When Cd3Zn3S2Te4 in P3m1 (+2.25% shear strain between [1-100] and [0001]) is calculated with PBEsol, the lowest optical phonon at the zone centre (negative if imaginary) is 19.91 cm⁻¹.
When TaV3N4 in Cmm2 is calculated with SevenNet-l3i5 (machine-learned potential), the bulk modulus is 298 GPa.
We ran AM05 on Ga₅PAsSb₃ in R3m and found that its volume is 25.8 Å³ per atom.
When Sr₄BaS₅ in I4/mmm is calculated with PET-MAD-S 1.6 (machine-learned potential), the volume is 28.8 Å³ per atom.
We ran r2SCAN+rVV10 on Pd₂RhAl in P4/mmm and found that its volume is 14.1 Å³ per atom.
When AuMgBi in F-43m (at p = 3 GPa) is calculated with HSE03, the volume is 23.6 Å³ per atom.
When AuSiAs in R3m ([11-20] axis strained uniaxially by -3%) is calculated with HSE06, the theoretical band gap is 1.00 eV.
When WTa₂Pt in P4/mmm is calculated with PBEsol, the density is 18.71 g/cm³, the mean distance to the nearest neighbour is 2.778 Å, the lattice constant a is 4.407 Å, the lattice constant c is 3.384 Å and the mean distance from the Ta site to its 12 nearest neighbours is 2.891 Å.
We ran SOGGA on LiZrPdGa in F-43m and found that its hole mass (harmonic mean over directions) is 0.717 m_e, its shear modulus (Hill average) is 67.70 GPa, its Young's modulus (Hill average) is 172.9 GPa, its elastic constant C11 is 179.0 GPa and its elastic constant C12 is 104.2 GPa.
We ran vdW-DF-cx on La₂CdSi₂ in Immm and found that its density of states within about 0.2 eV of the Fermi level is 0.914 states/eV per atom.
When Sr₂PdO₄ in Cmmm is calculated with SevenNet-l3i5 (machine-learned potential) (remark: without LO-TO splitting), the highest zone-center phonon is 477 cm⁻¹.
We ran HSEsol on Mg₂ZnO₃ in I4/mmm ([001] axis strained uniaxially by +1.6%) and found that its theoretical band gap is 4.05 eV.
We ran HISS on MgSc₂ZrO in P4/mmm and found that its volume is 17.9 Å³ per atom.
When AlGaTe₃ in Cc ((100)-plane biaxial strain: -1%) is calculated with PET-OMat-S (machine-learned potential) (remark: without LO-TO splitting), the highest zone-center phonon is 326 cm⁻¹.
When CaPd2AsP3 in Imm2 (-1.2% biaxial strain in the (001) plane) is calculated with PET-OMat-S (machine-learned potential), the energy relative to the unstrained cell is 2.824 meV/atom and the mean in-plane stress, positive in tension is -1.891 GPa.
We ran r²SCAN on Rb₂LiMoF₆ in Fm-3m (using the K₂LiMoF₆ cell parameters) (remark: without LO-TO splitting) and found that its highest zone-center phonon is 549 cm⁻¹.
When Al3InPAsSb2 in Amm2 is calculated with PET-OMAD-S (machine-learned potential), the volume is 26.4 Å³ per atom.
When SrPb₃Se₄ in Cmmm is calculated with BEEF-vdW, the formation energy is -0.98 eV per atom.
When AgAlSTe in Cc is calculated with BEEF-vdW (remark: doubtful), the hole mass (harmonic mean over directions) is 0.406 m_e.
We ran LDA on RbIrS2 in R-3m and found that its electron effective mass is 0.34 electron masses.
We ran HSE06 on ZnGeS₃ in R-3 and found that its theoretical band gap is 1.93 eV.
When CsRb₂WO₃F₃ in R3 is calculated with r²SCAN, the formation energy is -2.76 eV per atom.
We ran TM on Y3NiCu2Al3 in P-62m and found that its theoretical band gap is 0.00 eV.
When Ta₂WSnSe₈ in P3m1 is calculated with r2SCAN+rVV10 (remark: without LO-TO splitting), the highest zone-center phonon is 285 cm⁻¹.
We ran HSE06+D3(BJ) on Bi₄Sb₂S₃ in P-3m1 (remark: without LO-TO splitting) and found that its highest zone-center phonon is 237 cm⁻¹.
When CaAgZnSi₂ in I-4m2 ((001)-plane biaxial strain: +3%) is calculated with PBEsol, the density of states within about 0.2 eV of the Fermi level is 0.230 states/eV per atom and the mean in-plane stress, positive in tension is 4.001 GPa.
When Li₃Au₃H₄F₂ in Cm is calculated with HSE06, the volume is 11.8 Å³ per atom.
We ran PBEsol+D3(BJ) on MgGeAs2 in I-42d (at 1.5 GPa) and found that its lowest optical phonon at the zone centre (negative if imaginary) is 51.94 cm⁻¹.
We ran r²SCAN on Hf₃BC₃ in P4/mmm and found that its formation energy is -0.91 eV per atom.
We ran CHGNet 0.3.0+D3(BJ) (machine-learned potential) on HfZr4S3Se7 in P3m1 (+3% uniaxial strain along [11-20]) (remark: without LO-TO splitting) and found that its highest zone-center phonon is 286 cm⁻¹.
When Ba₃SrAg₄S₆ in Cm is calculated with r²SCAN, the lowest optical phonon at the zone centre (negative if imaginary) is 38.82 cm⁻¹.
When MgLa₂VO₆ in R-3 is calculated with PBEsol, the formation energy is -3.11 eV per atom.